At the DD-PBE0 on HSE06 geometries level, the C-vacancy pair (C_B–Va_N) in h-BN [P63/mmc, #194] (at the measured lattice, charge +1, spin 1/2, about C2v symmetry, nucleus: B with 2 N at 1.42 to 1.47 Å, 2.66 Å from the atom with the most spin, mean of 2 alike) shows an isotropic ¹¹B hyperfine coupling constant of 110 MHz, an axial part b of the boron-11 hyperfine tensor (where A∥ = a + 2b) of 8.33 MHz, a nuclear quadrupole coupling constant of ¹¹B of 3.51 MHz and a net unpaired spin inside the atomic Voronoi polyhedron of 0.131 electrons.
At the PBEsol on HSE06 geometries level, B on Mg's site next to interstitial H in MgO [Fm-3m] (charge +1, spin 1/2, about Cs symmetry, nucleus: B with 3 O at 1.47 to 1.51 Å, 1 H at 1.56 Å and 3 Mg at 2.49 to 2.52 Å, part of the defect and with the most spin) (remark: this charge is never the stable one) shows an isotropic ¹¹B hyperfine coupling constant of 320 MHz, an axial part b of the boron-11 hyperfine tensor (where A∥ = a + 2b) of 29.5 MHz, a nuclear quadrupole coupling constant of ¹¹B of -0.63 MHz and a net unpaired spin inside the atomic Voronoi polyhedron of 0.314 electrons.
At the DFT-HSE06 level, the B-Sc pair (B_Si–Sc_Si) in 4H-SiC (4H polytype, charge -1, spin 1/2, on the hexagonal site of Si and the quasi-cubic site of Si, about Cs symmetry, nucleus: B with 4 C at 1.69 to 1.82 Å, part of the defect, 1.69 Å from the atom with the most spin) (remark: in a test radical the isotropic part was over 25% off the all-electron value) shows an isotropic ¹¹B hyperfine coupling constant of -22.3 MHz and an axial part b of the boron-11 hyperfine tensor (where A∥ = a + 2b) of 1.59 MHz.